Formula  Space group  experimental value  Method  aa component of the lattice thermal conductivity tensor at 300 K (BTE with r2SCAN force constants) [W m-1 K-1]  κ_lat,b (300 K, BTE, r2SCAN) [W m-1 K-1]  c-axis phonon thermal conductivity κph at T = 300 K (Boltzmann transport equation, r²SCAN meta-GGA) [W m-1 K-1]  Phonon mean free path at which the normalized cumulative κL reaches 0.5 (BTE with r2SCAN, T = 300 K) [nm]  Average LTC at 300 K excluding isotope scattering, from r2SCAN Boltzmann transport calculations [W m-1 K-1]  Four-phonon (4ph) share of scattering among the phonons responsible for heat transport at 300 K from the Peierls–Boltzmann equation in r2SCAN [%]
YGa3N4  Cm  -  r²SCAN  20.71  35.34  17.79  55.0  24.72  3.0
Sr2GaTaO6  I4/m  -  r²SCAN  4.16  4.16  5.02  3.2  4.45  15.0
anhydrite III (calcium sulfate)  P6_222  CaSO4 (anhydrite, Cmcm): thermal conductivity = 5.6 W/(m K) (298 K, k11 tensor component), thermal conductivity = 4.76 W/(m K) (polycrystal, 298 K, mineral aggregate, average over orientations)  r²SCAN+rVV10  2.37  2.37  3.88  15.5  2.89  17.7
SrMg3SnN4  Cm  -  r²SCAN  4.31  8.98  3.77  16.4  5.81  11.2
Sr3Rh(CN)3  P6_3/m  -  r²SCAN  1.46  1.46  2.49  26.5  1.81  27.6
InAlN2  Pmc2_1  -  r²SCAN  97.33  62.57  65.95  421.2  75.77  3.8
Y2Te2Se  P-3m1  -  r²SCAN+rVV10  3.66  3.66  0.69  31.2  2.70  7.0
LaCuTeS  P2_1/c  -  r²SCAN  1.50  2.23  1.56  27.8  1.77  9.9